Computed values

CoMnSe4Zn2 [P-42m], ε = +1.5% along [001], all other strain components zero
functional: HSE06
magnetic moment per atom: 1.00 μB per atom

TaWPd2 [P4mm]
functional: r2SCAN
mass density: 15.12 g/cm3
average nearest-neighbor distance: 2.699 Å
lattice parameter a: 3.281 Å
c: 5.891 Å
average of the 14 shortest interatomic distances from the W site: 2.930 Å

Ba2CuZn [R3m]
functional: optB88-vdW
average volume per atom: 37.0 Å3/atom

BiLu2O8Sb [C2]
functional: revPBE0+SOC
remark: doubtful
enthalpy of mixing ΔH_mix from the C2/c end members LuBiO4 and LuSbO4: 9.377 meV/atom